Calculated properties

formula; space group; system; functional; remark; total spin moment per cell [μ_B]; maximum atom-resolved spin moment [μ_B]
calcium monophosphide; P-62m, No. 189; Pb_P (site 1 of 2), 1 in 18; PBEsol; doubtful; 0.499; 0.062